Calculated properties

Calculations on rhombohedral Mg5ZnO6 (space group No. 155) with HSE06+BSE yield a n_BSE(589 nm) of 1.839.

Calculations on rhombohedral CdZnAl4O8 (space group No. 160) with HSE06+BSE yield a n_BSE(589 nm) of 1.863.

Calculations on orthorhombic Ga4CO4 (space group No. 36) with HSE06+BSE yield a n_BSE(589 nm) of 2.078.

With HSE06+BSE, we obtain for rhombohedral MgLu2SnO6 (space group No. 148) a n_BSE(589 nm) of 2.037.

Calculations on MgZnO2 (space group P4/nmm) (-3% biaxial strain in the (001) plane, other dimensions held) with HSE06+BSE yield a n_BSE(589 nm) of 1.949.

Calculations on Al5BN6 (space group P31m) with HSE06+BSE yield a n_BSE(589 nm) of 2.163.

With HSE06+BSE, we obtain for trigonal ordered Sc0.5Al0.5N (space group No. 156) (under biaxial strain of -0.8% in the (0001) plane) a n_BSE(589 nm) of 2.499.

With HSE06+BSE, we obtain for monoclinic Al2Ge2O7 (space group No. 12) a n_BSE(589 nm) of 1.829.

Calculations on orthorhombic aluminum tetraoxycarbide (space group No. 36) with HSE06+BSE yield a n_BSE(589 nm) of 1.918. In the lab, Al4CO4 (orthorhombic) shows a refractive index of 1.985 (at 589 nm, least principal value).

With HSE06+BSE, we obtain for tetragonal barium zirconate (space group No. 140) (+3% equibiaxial strain in (001), other strain components zero) a n_BSE(589 nm) of 2.244.

Calculations on orthorhombic MgInAlO4 (space group No. 74) with HSE06+BSE yield a n_BSE(589 nm) of 1.935.

Calculations on ScAl2N3 (space group Imm2) with HSE06+BSE yield a n_BSE(589 nm) of 2.358.

With HSE06+BSE, we obtain for BaSr2H3O3Br3 (space group R3) a n_BSE(589 nm) of 1.909.

Calculations on Be4SO3 (space group Amm2) with HSE06+BSE yield a n_BSE(589 nm) of 2.017.

With HSE06+BSE, we obtain for orthorhombic Tl2H2I3Br (space group No. 42) (under biaxial strain of +1% in the (001) plane) a n_BSE(589 nm) of 2.614.

With HSE06+BSE, we obtain for α-gallium nitride (ε = +2.4% along [1-100], all other strain components zero) a n_BSE(589 nm) of 2.504. Experiment gives unstrained GaN (wurtzite, P63mc) a refractive index of 2.3 (300 K).

With HSE06+BSE, we obtain for rhombohedral tin sesquioxide (space group No. 148) a n_BSE(589 nm) of 2.413.

Calculations on tetragonal hafnium oxide (space group No. 137) with HSE06+BSE yield a n_BSE(589 nm) of 2.248. In experiments on HfO2 (phase not stated), the refractive index is 2.08 (at 600 nm, 298 K).

Calculations on tetragonal Li2CdI4 (space group No. 111) with HSE06+BSE yield a n_BSE(589 nm) of 2.153.

Calculations on orthorhombic ordered Al0.5Ga0.5N (space group No. 26) with HSE06+BSE yield a n_BSE(589 nm) of 2.308.

Calculations on chalcopyrite MgSiN2 (space group I-42d) (+3% uniaxial strain along [110]) with HSE06+BSE yield a n_BSE(589 nm) of 2.146.

With HSE06+BSE, we obtain for cubic ordered Ba0.75Sr0.25O (space group No. 221) (sheared by +3% between the [110] and [001] axes) a n_BSE(589 nm) of 2.074.

Calculations on trigonal Mg4Zn2S3Se3 (space group No. 156) with HSE06+BSE yield a n_BSE(589 nm) of 2.401.

Calculations on tetragonal In2GaF5 (space group No. 107) (+2% axial strain in the [110] direction) with G0W0+BSE yield a n_BSE(589 nm) of 1.893.